{"formula": "PtB", "sg": "P-3m1", "case": "(11-20) surface, 6.1 Å film", "xc": "HSE06", "calculated band gap [eV]": 0.0}
{"formula": "BaCaP2", "sg": "P-6m2", "xc": "BEEF-vdW", "calculated band gap [eV]": 0.4}